Calculated properties

Compound, Symmetry, Functional, Separation of the Weyl points nearest the Fermi level by HSE06 [Å⁻¹], Log10 of the conduction electrons per cm³ at 300 K by HSE06
Nb2Ge, Pnma, HSE06 with spin-orbit coupling, 0.00, 21.11
rock-salt CTi, -, HSE06 with spin-orbit coupling, 0.00, 21.3